Calculated properties

monoclinic Sc₁₂SbAsSe₁₀ in C2/m | r²SCAN | volume 20.9 Å³ per atom
tetragonal La₂Sb in P4/nmm, neutral Sb vacancy, 24-atom host supercell | r²SCAN | density of states within about 0.4 eV of the Fermi level 1.189 states/eV per atom
CePd2Ge2 in I4/mmm, neutral Ge vacancy, 25-atom cell | LDA | density of states within about 0.4 eV of the Fermi level 2.321 states/eV per atom | spin polarisation near the Fermi level 37.68 % | net spin moment of the cell 2.85 μB | largest spin moment on one atom 0.524 μB
InSnSe3 in P-31m, sheet, 2 layers | r2SCAN+rVV10 | calculated band gap 0.85 eV
rhombohedral ordered Hg₀.₇₅Zn₀.₂₅Se₀.₂₅Te₀.₇₅ in R3m | r²SCAN | calculated gap between filled and empty levels 0.000 eV
orthorhombic Y₃AsS₂ in Immm, neutral B interstitial, 30-atom host supercell | HISS | density of states within about 0.4 eV of the Fermi level 0.295 states/eV per atom
triclinic Nb₄GeSe₈ in P-1, neutral Ge-on-Nb antisite (site 1 of 2), 26-atom host supercell | HSE | density of states within about 0.4 eV of the Fermi level 0.290 states/eV per atom
tetragonal Zn₃LaCa₂(110) surface in P4/mmm, film thickness 10.2 Å | r²SCAN | mean distance to the nearest neighbour 3.054 Å | distance between the film's outermost nuclei 8.001 Å | shortest distance between two atoms 3.022 Å
tetragonal Ir₂Mg₂Si(100) surface in P4/mbm, film thickness 9.1 Å | r²SCAN | mean distance to the nearest neighbour 2.446 Å | distance between the film's outermost nuclei 8.222 Å | shortest distance between two atoms 2.220 Å
monoclinic AlAgSr₂ in P2₁/m | r²SCAN | lattice constant a 6.157 Å | lattice constant b 4.749 Å | lattice constant c 9.278 Å | density 3.909 g/cm³ | mean distance to the nearest neighbour 2.957 Å | β of the conventional cell 103.8 °
tetragonal Ag₄ScY(110) surface in P4/mmm, film thickness 10.1 Å | LDA | calculated band gap 0.00 eV
orthorhombic MnInF₃(100) surface in Ama2, film thickness 4.1 Å | r²SCAN (remark: not the ground state) | magnetic moment 1.00 μB per atom
rhombohedral ZnAgMgSr(11-20) surface in R3m, film thickness 7.0 Å | WC | work function 2.74 eV
tetragonal Nb₄TaSi₃(100) surface in I4/mcm, film thickness 10.0 Å | GGA-PBEsol | surface energy 2.81 J/m²
monoclinic Ga₂Rh₄La₃ in C2/m, neutral Rh-on-Ga antisite, 27-atom cell, μi = μi(pure element) | MACE-MPA-0 (machine-learned potential) | formation energy 1.09 eV
tetragonal ZnSrCl₄(001) surface in I4₁/a, film thickness 3.6 Å | HSE | mean distance to the nearest neighbour 2.405 Å | distance between the film's outermost nuclei 2.319 Å | shortest distance between two atoms 2.313 Å
monoclinic Au₃KCs₂C₆ in C2/m | revPBE0 | calculated band gap 3.61 eV
tetragonal Fe₄ScP₂ in P4₂/mnm | r2SCAN+rVV10 | density of states within about 0.4 eV of the Fermi level 0.558 states/eV per atom | spin polarisation near the Fermi level -38.16 % | largest spin moment on one atom 2.640 μB
Pb2CoTeO6 in C2/m, Ni substituting for Co, 1 in 4 | r2SCAN0 | calculated widest gap near the Fermi level 4.193 eV | calculated gap between filled and empty levels 4.193 eV | net spin moment of the cell 11 μB | largest spin moment on one atom 2.734 μB
monoclinic In₅Al₃Pd₂Ce in Cm | HSE | calculated band gap 0.00 eV
VMo2 in Cmcm, (010) surface, 13.0 Å film | vdW-DF2 (remark: doubtful: the k-mesh, or the interpolation on it, may be too coarse) | density of states within about 0.2 eV of the Fermi level 0.838 states/eV per atom
tetragonal AlNi₂V in P4/mmm | HSE | density of states within about 0.4 eV of the Fermi level 0.611 states/eV per atom
ZrTa8Nb2, (001) film, about 7 Å thick (on the ordered crystal's own axes), with V for the outermost Ta | HISS | calculated band gap 0.00 eV
tetragonal Pb₂IrCoNb₂ in P-4m2 | HSE | bulk modulus 170 GPa